| Crystal | Symmetry | Case | Theory | Remark | Result |
|---|---|---|---|---|---|
| C1b MnAuSn | - | double counting: following, bands: r2scan, kelvin: 600, wavelength: 5000 | r2SCAN+DMFT at 600 K | - | paramagnet's gap in DMFT's optics 0.0 eV; reflectance at 5000 nm by DMFT 91 %; absorption coefficient at 5000 nm by DMFT 45.6 per μm; weight of the conductivity under 0.5 eV by DMFT, as a share of the bands' 231 %; solar absorptance of a metal's flat surface by DMFT 43 %; daylight transmittance of a metal's 10 nm film by DMFT 40 % |
| Sm₃VO₇ | P2₁/c | - | DFT-r2SCAN | - | density 6.44 g/cm³; energy above competing phases 28 meV/atom |
| Zn3Ta2N3 | R-3m | - | r2SCAN, from the optical spectrum | - | plasma energy of the free electrons 4.48 eV |
| Sr₃W₂O₉ | C2/c | - | r2SCANh | without LO-TO splitting | highest zone-center phonon 914 cm⁻¹ |
| GaAl4As5 | P21 | temperature: 300 | DFT-HSE06 | - | lattice thermal conductivity along c at 300 K by the Boltzmann equation in HSE06 36.68 W/(m K) |
| Y2TiN3 | P63/mmc | - | DFT-r2SCAN | - | magnetic moment 0.00 μB per atom |
| Na₆Fe₃(PO₄)₄ | I4̄3d | - | r2SCAN+U | - | volume 13.6 Å³ per atom |
| Mg₃MnO₄ | Pm3̄m | - | r2SCAN+U | - | theoretical band gap 2.76 eV |
| Ag₃Cd₃Ga₁₁Te₂₀ | R3 | - | r2SCAN+rVV10 | - | volume 30.1 Å³ per atom |
| LaTiS₃ | Pnma | - | DFT-r2SCAN | - | shear modulus 47 GPa; Young's modulus 118 GPa |
| K3AgBa4Hf4Nb4O24 | P-43m | temperature: 300 | Boltzmann equation in PET-MAD, on a structure that the potential relaxed and DFT didn't | - | mean lattice thermal conductivity at 300 K by the Boltzmann equation in a learned potential 3.59 W/(m K); lattice thermal conductivity in its best direction at 300 K by the Boltzmann equation in a learned potential 3.59 W/(m K); lattice thermal conductivity in its worst direction at 300 K by the Boltzmann equation in a learned potential 3.59 W/(m K); ratio of the best direction's lattice thermal conductivity to the worst's at 300 K by the Boltzmann equation in a learned potential 1.00; mean lattice thermal conductivity with one isotope of each element at 300 K by the Boltzmann equation in a learned potential 3.60 W/(m K); mean width of the phonons, as a share of their frequency, at 300 K by the Boltzmann equation in a learned potential 2.69 % |
| CdZn₂TeIBr₃ | Imm2 | - | DFT-HSE06 | - | theoretical least direct gap 2.52 eV |